Ba2LaSbO6 (R-3, No. 148), (0001) plane strained biaxially by -2% by r2SCAN (remark: doubtful) => orientationally averaged effective hole mass (harmonic average) 7.151 m0
MgCd2CuO4 (Amm2, No. 38) by PBE (remark: doubtful) => b-axis lattice constant 7.167 Å, unit-cell parameter c 8.592 Å
WCrO6 (P4212, No. 90) by PBEsol => average volume per atom 13 Å³ per atom
CuSbSe2 (Immm) by PBE+D3(BJ) => ρ_calc 5.316 g/cc, mean NN distance 2.398 Å, unit cell dimension a 3.748 Å, b-axis lattice constant 7.369 Å, unit-cell parameter c 15.53 Å, d_min(Cu–any atom) 2.258 Å
CsMgGdS3 (Cmcm, No. 63) by PBE+U => average volume per atom 30 Å³ per atom
SnHfO2S (P4/mmm) by AM05 => average volume per atom 17 Å³ per atom
TiCrN2 (R-3m) by r²SCAN+rVV10 (remark: doubtful) => average volume per atom 9 Å³ per atom
AuCu3-type YIn3 by PBE => average DOS within approximately ±0.2 eV of the Fermi level 0.458 states/eV per atom, Hill shear modulus 24.37 GPa, VRH Young's modulus 63.48 GPa, elastic modulus C11 84.18 GPa, elastic modulus C12 38.30 GPa, elastic modulus C44 25.37 GPa
Pb2HfTiO6 (I4mm) by LDA => E_f -2.9 eV per atom
gray selenium (Se), (10-10) plane strained biaxially by -3.6% by PBE+D3(BJ) => E_strained − E_unstrained 12.99 meV/atom, mean biaxial stress (tension positive) -2.231 GPa
SnSi3 (R3m, No. 160), in the GeSi3 lattice by LDA => calculated bandgap energy 0.0 eV
ZnSnS2, atomically thin sheet by LDA (remark: doubtful) => IP 5.8 eV
AlB2-type hafnium diboride, -0.8% strain applied along the [0001] axis by PBEsol (remark: without LO-TO splitting) => highest optical phonon frequency at Γ 817 cm-1
B1 lead selenide by PW91 => calculated bandgap energy 0.4 eV [measured: band gap = 0.26 eV (rocksalt, direct)]
HgSiCSe, atomically thin sheet by PET-OMAD-S (machine-learned potential) (remark: without LO-TO splitting) => highest optical phonon frequency at Γ 778 cm-1
Hf3ZrS8 (C2/m), +3% uniaxial strain along [001] by PBE+D3(BJ) => unit cell dimension a 23.80 Å, b-axis lattice constant 3.591 Å, unit-cell parameter c 6.433 Å, ρ_calc 5.554 g/cc, mean NN distance 2.543 Å, smallest first-neighbour distance of hafnium 2.537 Å
BiSbSe3, atomically thin sheet by PBE0@PBE (remark: doubtful) => EA 4.6 eV
HfZrSe4 (I-4m2, No. 119), +1.5% strain applied along the [001] axis by HSEsol (remark: doubtful: the step to a band edge, which was taken from another method's bands, may not hold here) => calculated minimum direct band gap 0.695 eV
CdAlGaS4 (I-4, No. 82) by rev-vdW-DF2 => orientationally averaged effective hole mass (harmonic average) 0.498 m0
TaNbAs2 (Imm2, No. 44), (001) plane strained biaxially by +0.5% by PBEsol (remark: without LO-TO splitting) => highest optical phonon frequency at Γ 272 cm-1
Ca2HfSnO6 (Pmm2, No. 25) by PBE (remark: doubtful: it includes the strain energy of another functional's geometry) => E_f -2.7 eV per atom
Ti2TaVO8 (Pmm2, No. 25) by rSCAN => net magnetization 0.2 μB per atom
B2NP (P3m1, No. 156), (11-20) plane strained biaxially by -1% by GFN1-xTB (tight binding) => lowest q = 0 optical phonon frequency ν_opt (minus sign if imaginary) 262.5 cm-1
Cu2Cd3P10 (R3m, No. 160), -1% strain applied along the [1-100] axis by PBE => average volume per atom 20 Å³ per atom